Calculated properties

| crystal | method | remark | shortest bond from adsorbate Hf to surface N [Å] | shortest bond from adsorbate Hf to surface Hf [Å] | shortest bond from adsorbate I to surface Hf [Å] | shortest bond from adsorbate N to surface Hf [Å] | longest Hf-I bond length within the adsorbate [Å] | I-H bond length within the adsorbate [Å] |
|---|---|---|---|---|---|---|---|---|
| Hf(NH2)(HI)I2 adsorbed on Hf/N-terminated HfN(100) | rev-vdW-DF2 | the program warned about an electronic state | 2.13 | 3.07 | 2.98 | 2.26 | 2.96 | 1.91 |